Simulation summary

We ran B3LYP-D4/C-PCM on the intermediate in the aqueous cleavage of the Si-F bond of Si(OSiH3)3-F (a cluster model of fluorinated SiO2) by H3PO4 (3 further explicit waters, etchant at 1 mol/L, associative path; at this point: adduct) and found that its Si–F_LG distance (LG: leaving group) is 1.747 angstrom.
When the gas-phase reaction RuO4 + SiF(OSiH3)3 → RuO3(OSi(OSiH3)3)F (second reactant: a molecular model of a fluoride; surface modeled: silica) is calculated with ωB97X-D3(BJ) (remark: a species has a lower, rearranged form), the Si–F distance in the product (broken bond) is 4.98 angstrom, the BO_Mayer(Si–F) of the broken bond in the product is 0.00, the product Ru-F bond length (bond formed by the reaction) is 1.91 angstrom, the MBO of the newly formed Ru–F bond in the product is 0.83, the product Si-O bond length (bond formed by the reaction) is 1.65 angstrom and the MBO of the newly formed Si–O bond in the product is 1.04.
We ran B3LYP-D4/C-PCM on the third intermediate in the aqueous cleavage of the Si-F bond of Si(OSiH3)3-F (a cluster model of fluorinated SiO2) by water (3 further explicit waters, in pure water, associative path; at this point: adduct) and found that its Si–F_LG distance (LG: leaving group) is 1.755 angstrom.
When the gas-phase protonolysis TS for SiF4 + CH3OH → SiF3OCH3 + HF (on the S = 0 spin surface) is calculated with ωB97X-D3(BJ), the r(Si–F) for the bond being broken is 1.92 angstrom, the Mayer bond index of the breaking Si···F bond is 0.61, the r(H–O) for the bond being broken is 1.18 angstrom, the Mayer bond index of the breaking H···O bond is 0.48, the interatomic distance R(Si-O) of the incipient bond is 1.73 angstrom and the Mayer bond order (MBO) of the Si–O bond being formed is 0.88.
When the gas-phase ligand exchange MoOF4 + Si2H6 → MoH(O)F3 + SiH3SiH2F is calculated with ωB97X-D3(BJ), the length of the newly formed Si–F bond in the second product is 1.61 angstrom, the Mayer's bond order for the new silicon-fluorine bond in the second-listed product is 1.06 and the Hirshfeld charge q(Si) at the reaction site of product 2 is 0.33 e.
We ran ωB97X-D3(BJ) on gaseous SiF(OH)2⁻ (singlet, anion of: fluorodihydroxosilicon) and found that its r(Si-F) is 1.714 angstrom, its length of the shortest bond between central Si and ligand O is 1.722 angstrom, its max. central atom-ligand distance d(Si-O) is 1.745 angstrom, its minimum bond angle θ(F–Si–O) is 94 degrees, its max. bond angle F-Si-O is 99 degrees and its ∠O–Si–O is 99 degrees.
We ran ωB97X-D3(BJ) on gaseous SiF2(OH)2⁺ (doublet, cation of: difluorodihydroxysilane) and found that its center-to-ligand Si-F separation is 1.541 angstrom, its center-to-ligand Si-O separation is 1.665 angstrom, its ∠F–Si–F is 116 degrees, its minimum bond angle θ(F–Si–O) is 111 degrees, its max. bond angle F-Si-O is 115 degrees and its ∠O–Si–O is 85 degrees.
We ran ωB97X-D3(BJ) on gaseous SiF(NMe2)3⁺ (doublet, cation of: tris(dimethylamino)fluorosilane) and found that its r(Si-F) is 1.585 angstrom, its length of the shortest bond between central Si and ligand N is 1.662 angstrom, its max. central atom-ligand distance d(Si-N) is 1.735 angstrom, its minimum bond angle θ(F–Si–N) is 106 degrees, its max. bond angle F-Si-N is 119 degrees and its smallest N–Si–N bond angle is 98 degrees.
We ran ωB97X-D3(BJ) on the transition state of the gas-phase reaction MoF6 + Si(NH2)4 → Mo(NH2)F5 + SiF(NH2)3 (singlet path; second reactant: a molecular model of an amino group; surface modeled: silicon nitride) and found that its interatomic distance R(Si-F) of the incipient bond is 1.99 angstrom and its Mayer bond order (MBO) of the Si–F bond being formed is 0.37.
We ran B3LYP-D4/C-PCM on the second intermediate in the aqueous cleavage of the Si-F bond of Si(OSiH3)3-F (a cluster model of fluorinated SiO2) by water (helped by NH3) (3 further explicit waters, etchant at 1 mol/L, associative path; at this point: adduct) and found that its Si–F_LG distance (LG: leaving group) is 1.792 angstrom.
When the transition state of the gas-phase reaction MoO2Br2 + SiF(OSiH3)3 → MoO(OSi(OSiH3)3)Br2F (singlet path; second reactant: a molecular model of a fluoride; surface modeled: silica) is calculated with ωB97X-D3(BJ), the r(Si–F) for the bond being broken is 1.77 angstrom, the Mayer bond index of the breaking Si···F bond is 0.68, the interatomic distance R(Mo-F) of the incipient bond is 2.27 angstrom, the Mayer bond order (MBO) of the Mo–F bond being formed is 0.23, the interatomic distance R(Si-O) of the incipient bond is 1.93 angstrom and the Mayer bond order (MBO) of the Si–O bond being formed is 0.58.
When the transition state of the gas-phase ligand exchange MoO2F2 + SiH2Cl2 → MoH(O)2F + SiHCl2F (singlet path) is calculated with ωB97X-D3(BJ), the interatomic distance R(Si-F) of the incipient bond is 1.88 angstrom and the Mayer bond order (MBO) of the Si–F bond being formed is 0.56.
We ran ωB97X-D3(BJ) on the transition state (TS) of HF(g) + SiH(NH2)3(g) → H2(g) + SiF(NH2)3(g) (singlet path; second reactant: a molecular model of a hydride on nitride; surface modeled: silicon nitride) and found that its interatomic distance R(Si-F) of the incipient bond is 2.05 angstrom and its Mayer bond order (MBO) of the Si–F bond being formed is 0.45.
We ran B3LYP-D4/C-PCM on the second transition state in the aqueous cleavage of the Si-F bond of Si(OH)3-F by water (3 further explicit waters, in pure water, associative path; at this point: Si-F breaks) and found that its Si–F_LG distance (LG: leaving group) is 2.201 angstrom and its modulus of the imaginary frequency ω_i is 194 cm-1.
When the product-complex minimum on the gas-phase potential energy surface for MoF6 + SiH(NH2)3 → MoHF5 + SiF(NH2)3 (singlet; second reactant: a molecular model of a hydride on nitride; surface modeled: silicon nitride) is calculated with ωB97X-D3(BJ), the r_Si–F (bond formed during the reaction) is 1.60 angstrom and the Mayer bond order of the Si–F bond formed in the reaction is 1.14.
When gaseous SiF3(OPh) (name: trifluoro(phenoxy)silane) is calculated with ωB97X-D3(BJ), the center-to-ligand Si-F separation is 1.576 angstrom, the r(Si-O) is 1.607 angstrom, the smallest F–Si–F bond angle is 107 degrees, the maximum bond angle θ(F-Si-F) is 109 degrees, the minimum bond angle θ(F–Si–O) is 108 degrees and the max. bond angle F-Si-O is 112 degrees.